First-principles data

Calculations on hexagonal Ca3(BO3)P in No. 194 with r²SCAN yield a net spin moment of 0.00 μB/atom.
With r²SCAN, we obtain for orthorhombic PrAu2Al in No. 62 (remark: 4f moments left out) a net spin moment of 0.00 μB/atom.
Calculations on LuInO3 in P63cm with r²SCANh yield a net spin moment of 0.00 μB/atom.
Calculations on Li2CeMnO4 in I-4m2 with r²SCAN+U yield a net spin moment of 0.00 μB/atom.